Q: What does DFT-PBEsol give for the point defect Au$_{Cu}$ in S-Al$_2$CuMg (25% Au)?
A: The N(E) within ~0.4 eV of E$_F$ is 0.276 states/eV per atom.

Q: What does DFT-r2SCAN give for the neutral point defect V$_{Hf}$ (site 2 of 2) in trigonal ZrHf$_2$Se$_3$Te$_3$ (space group P3m1) (36-atom cell)?
A: The N(E) within ~0.4 eV of E$_F$ is 0.225 states/eV per atom.

Task: estimate the rev-vdW-DF2 result for the point defect P$_{Se}$ in monoclinic Pd$_2$Te$_2$SeS (space group Pm) (1 in 4).
Answer: N(E) within ~0.4 eV of E$_F$ 0.416 states/eV per atom

Q: What does WC give for the point defect Cl$_{S}$ (site 1 of 3) in a sheet of MoNbS$_3$Se (16.7% Cl) (remark: doubtful: the average over energy may be far from the value at the Fermi level itself, and can even change the other way)?
A: The N(E) within ~0.4 eV of E$_F$ is 0.302 states/eV per atom.

Q: What does DFT-PBEsol give for WC-type ZrTe?
A: The N(E) within ~0.4 eV of E$_F$ is 0.244 states/eV per atom.

Q: What does GFN1-xTB (tight binding) give for hexagonal tin molybdenum sulfide SnMo$_3$S$_8$ (space group P$\bar{6}$m2) (remark: doubtful: it relaxed to a cell whose proportions differ from the given one's by over 8%)?
A: The N(E) within ~0.4 eV of E$_F$ is 0.042 states/eV per atom.

Q: What does DFT-PBEsol give for the neutral point defect V$_{Ge}$ in L21 ZnNi$_2$Ge (32-atom cell)?
A: The N(E) within ~0.4 eV of E$_F$ is 0.523 states/eV per atom.

Task: estimate the optB88-vdW result for rhombohedral Ni$_4$GeSi$_3$ (space group R3).
Answer: N(E) within ~0.4 eV of E$_F$ 0.380 states/eV per atom

Q: What does DFT-PBEsol give for monoclinic cobalt nickel platinum silicide CoNiPt$_6$Si$_8$ (space group Cm)?
A: The N(E) within ~0.4 eV of E$_F$ is 0.257 states/eV per atom and the enthalpy of mixing ΔH$_{mix}$ from the Pm end members NiPt$_3$Si$_4$ and CoPt$_3$Si$_4$ is -1.519 meV per atom.

Task: estimate the DFT-r2SCAN result for trigonal titanium chromium aluminum carbide Ti$_3$Cr$_3$Al$_2$C$_4$ (space group P3m1).
Answer: N(E) within ~0.4 eV of E$_F$ 0.402 states/eV per atom, spin polarization around the Fermi energy 29.49 % and maximum site-projected spin moment 2.232 μ_B

Task: estimate the DFT-PBEsol result for the point defect Sb$_{Sn}$ in cubic Ir-Sn compound IrSn$_2$ (space group Fm$\bar{3}$m) (25% Sb).
Answer: N(E) within ~0.4 eV of E$_F$ 0.297 states/eV per atom

Q: What does DFT-r2SCAN give for a neutral Ir-on-Co antisite in IrCoGeSi (space group P21) (32-atom cell)?
A: The N(E) within ~0.4 eV of E$_F$ is 0.368 states/eV per atom.

Task: estimate the DFT-PBEsol result for the point defect Hf$_{Ti}$ in orthorhombic titanium silicide TiSi (space group Cmmm) (12.5% Hf).
Answer: N(E) within ~0.4 eV of E$_F$ 0.583 states/eV per atom

Task: estimate the LAK result for vanadium substituting for Ta in rock-salt TaC (1 in 16).
Answer: N(E) within ~0.4 eV of E$_F$ 0.312 states/eV per atom

Task: estimate the RPBE result for the neutral point defect Pd$_{Ir}$ in tetragonal iridium palladium germanide IrPdGe (space group P4/nmm) (24-atom cell).
Answer: N(E) within ~0.4 eV of E$_F$ 0.581 states/eV per atom

Task: estimate the DFT-PBEsol result for CuAl2-type FeZr$_2$.
Answer: N(E) within ~0.4 eV of E$_F$ 1.085 states/eV per atom